DFT results

Q: What does HSE06-D3(BJ)//r²SCAN+rVV10 give for the reaction Ru(C6H6)(chd) → Ru(C6H6)* + chd (with further changes of bonds; Ru(C6H6)(chd) = (benzene)(1,3-cyclohexadiene)ruthenium) on amorphous Al₂O₃ with 7.2 OH per 100 Å² of surface (1.11 nm² cell) (remark: r2SCAN+rVV10 missed its lab check on barriers; a lower path may exist; crowded by its periodic images; one patch of a glass that a learned potential made; other bonds change too; the slab has a lower form)?
A: The transition-state energy relative to the separated reactants is 1.29 eV.

Task: estimate the DFT-LDA result for Pb-doped monoclinic Hf₀.₅Zr₀.₅O₂ (P21/c) with Pb on 6.25% of cation sites and charge-compensating vacancies on 3.12% of O sites (stress-free, one quasi-random Hf15Zr15Pb2O62 cell).
Answer: mean static k value at fixed strain 19.8, lowest principal clamped static permittivity ε^S 16.5, intermediate principal static κ at fixed strain 20.9 and largest principal static dielectric constant at fixed strain 21.9

Task: estimate the r²SCAN+rVV10 result for RuO4 adsorbed on a full inhibitor layer of (dimethylamino)dimethyl(octyl)silane (bound by SiMe2(nOct)(NMe2) + H* → SiC10H23* + C2H7N; 0.7 per nm²) on methyl-terminated amorphous SiO₂ with residual OH (2.8 Si-CH₃ and 1.4 OH per nm²), a model of SiOCH (1.45 nm² cell) (remark: not checked against measurements; one patch of a glass that a learned potential made; the slab may have a lower form).
Answer: molecular adsorption energy (negative if bound) -0.44 eV

Task: estimate the LAK on r²SCAN geometries result for an In atom (bonded to 6 O; 3.39 Å from the defect) at interstitial H (charge -1; as H on metal; nearest metals In at 1.9 Å, In at 2.0 Å, Ga at 2.8 Å, Ga at 3.0 Å and In at 3.3 Å) in non-crystalline In–Ga–Zn oxide with [In]:[Ga]:[Zn] = 2:2:1 (remark: such values missed their lab check, which had only other elements; a learned potential made the glass; usually not the lowest form at this charge; the sign means little, as η is near 1).
Answer: ¹¹⁵In quadrupole coupling C_Q (eQV_zz/h) 163 MHz

Task: estimate the r²SCAN+rVV10 result for the reaction HfCp2Cl2 → Hf(C5H5)2Cl* + Cl* (HfCp2Cl2 = dichlorobis(cyclopentadienyl)hafnium) at a full inhibitor layer of (dimethylamino)trimethylsilane (bound by SiMe3(NMe2) → SiC5H14N* + ½ H2; 2.0 per nm²), less one molecule per cell, on clean (110) facet of W (1.48 nm² cell) (remark: not checked against measurements).
Answer: energy of the adsorbed products relative to the separated reactants -2.15 eV

Task: estimate the RPBE//r²SCAN+rVV10 result for the reaction 1/2 H2(g) → H(surface) on initially bare Cu(110), after adsorbing 16.7 H per nm² (0.72 nm² cell) (remark: r2SCAN+rVV10 missed its lab check; a rebuilt layer, which a real surface needn't reach).
Answer: average ΔE of reaction over the coverage range from zero to the present coverage 0.05 eV and mean differential reaction energy over the coverage step from 11.2 per nm² to this coverage 0.23 eV

Task: estimate the RPBE result for the [1-10] symmetric tilt grain boundary with (332) boundary plane in C11b MoSi₂ (remark: not checked against measurements).
Answer: W_sep (work of separation) 2.59 J m⁻²

Task: estimate the RPBE//rev-vdW-DF2 result for NiCp adsorbed on Ni/Si-terminated NiSi(111) (remark: the same calculation in rev-vdW-DF2 missed its lab check).
Answer: formation energy referenced to solid Ni and gas-phase CH₄ and H₂ 5.37 eV

Q: What does r2SCAN meta-GGA give for planar-constrained hexagonal h-GaN with 33.3% of the cations replaced by Zn and 16.7% by Ta (stress-free, one quasi-random Ga24Zn16Ta8N48 cell) (remark: not checked against measurements)?
A: The E − E_wz is 219.1 meV per formula unit.

Q: What does ωB97M-V//r²SCAN+rVV10 give for the reaction Ga* + 3 F* + Hacnac(g) → Ga vacancy + GaF2(acnac)(g) + HF(g) (acnac = 4-iminopent-2-en-2-olate) at a top Ga atom (originally bonded to 3 F and 2 O) on (010) surface of fluorinated β-Ga₂O₃, 11.6 F atoms/nm² (1.37 nm² cell) (remark: r2SCAN+rVV10 missed its lab check on which materials etch; the surface is metastable, as it has a lower form)?
A: The ΔE_rxn per atom removed (overall reaction) is 3.75 eV.

Task: estimate the HSE06 hybrid DFT result for Co in an interstitial position (Coᵢ) in monoclinic hafnia [P2₁/c, no. 14] (charge +2, spin 1/2, about Ci symmetry, nucleus: O with 4 Hf at 2.16 to 2.27 Å, 2.61 Å from the atom with the most spin, mean of 2 alike).
Answer: oxygen-17 hyperfine interaction tensor eigenvalue closest to zero -11.6 MHz, intermediate-magnitude principal value of the ¹⁷O hyperfine tensor -11.7 MHz, largest-magnitude principal value of the ¹⁷O hyperfine tensor -24.4 MHz and A_iso^core(¹⁷O) 3.01 MHz

Q: What does r2SCAN meta-GGA give for the Si-N pair (Si_Al–Nᵢ) in wurtzite aluminum nitride (in its lowest form at each charge) (remark: not checked against measurements)?
A: The V_rel (q = +1, E_F = VBM) is 7.5 Å^3, the relaxation volume (charge state +1, electron reservoir at the CBM) is 14.2 Å^3, the ∂E^f/∂ε_biax, (001) plane, tensile ε > 0, q = +1, E_F = VBM is -117 meV/%, the rate of change of the formation energy with uniaxial-stress tensile strain along [100], q = +1, Fermi energy at the valence band edge, lowest value over orientations is -89 meV/% and the max ∂E_form/∂ε for [100] uniaxial stress, tension positive, maximum taken over orientations, charge state q = +1, ε_F = VBM is 52 meV/%.

Task: estimate the RPBE//rev-vdW-DF2 result for the reaction Mo(PhEt)2* → Mo(cyclo[C(CHCH3)CHCHCHCHCH])(PhEt)* + H* on Mo(110) precovered with 9.1 H per nm² (1.75 nm² cell, PhEt: ethylbenzene).
Answer: transition-state energy relative to that on the clean surface, both referenced to the gas phase 0.30 eV

Q: What does r²SCAN-D4/SMD//B3LYP-D4 give for H₂PO₄⁻-induced splitting of Al(OH)₂(H₂O)-OAl(OH)₂(H₂O) (Al₂O₃ model cluster) at its Al–O bond under aqueous conditions (3 further explicit waters, etchant at 1 mol/L, an alternative to the lowest path found, a path on which the metal first binds the new group) (remark: this method missed its lab check; the metal has fewer neighbors than in many solids, so may react far more easily than its film; the metal may hold too few waters; ωB97M-V's barriers on metals are below measured ones; forms with a further bridge, which can be much lower, were left out)?
A: The activation free energy at 25 °C (largest rise from the reactants or any earlier minimum) is 38.5 kJ/mol.

Q: What does r2SCAN meta-GGA give for an O atom (bonded to 1 In and 2 Ga; to 2 In and 2 Ga without the defect; 3.88 Å from the defect) at interstitial H (charge -1; as a hydroxyl; nearest metals In at 2.5 Å, In at 2.7 Å, Zn at 2.8 Å, In at 2.8 Å and In at 3.1 Å) in InGaZnO₄ in a low-density amorphous state at 5.24 g/cm³ (remark: such values missed their lab check; a learned potential made the glass; metals trap two of the electrons, and in HSE06 such forms are almost never as stable as charge +1; includes a lasting rearrangement of the glass)?
A: The ¹⁷O quadrupolar coupling constant C_Q is 5.65 MHz and the η_Q is 0.84.

Task: estimate the r²SCAN+rVV10 with PBEsol's Born charges and ε∞ result for (Be, F) co-doped anatase TiO₂ (1 Be_Ti + 2 F_O in 8 f.u.) (lowest arrangement found, stress-free, space group P1, the ideal anatase cell's axes a ≤ b, single domain at 0 K and fixed strain) (remark: this method missed its lab check; the cell is polar, so this may be a frozen ferroelectric's response).
Answer: directionally averaged static relative permittivity ε_r 36.1, static dielectric constant ε_0 in the a direction 49.2, static permittivity ε_b 36.3 and ε_c(0) 22.8